Simulation summary

1. Si(001)-(2×1) slab with the remaining surface sites passivated by hydrogen, band of the Si-H stretch of SiH bonded to Ge and two Si (one mode per cell) at the reacting site after the step GeH4(g) → GeH3* + H* (at the two atoms of one dimer (bare Si and bare Ge)), 2.4 nm² per periodic cell: PBEsol (remark: not checked against measurements; the product may have lower forms) infrared intensity (per cell, field normal to the surface) 20 km/mol
2. amorphous SiO2 with 4.1 OH per nm², band of the symmetric Si-Cl stretch of Cl bonded to Si (mixed with the skeletal bend at SiH bonded to two Cl and O; one mode per cell) at the reacting site after the step O-H* + SiHCl3 → O-SiHCl2* + HCl, 1.5 nm² cell: r²SCAN+rVV10 (remark: not checked against measurements; one small patch, and a learned potential made the glass; the product may have lower forms; less sure, as it couples to atoms that were held) infrared intensity (per cell, field normal to the surface) 0.1 km/mol